Q: What does r²SCAN give for OsFrF6 (R-3m)?
A: The gap to the next-higher conduction band in the same spin channel is 0.00 eV and the separation of the two highest valence bands in the VBM spin channel is 0.00 eV.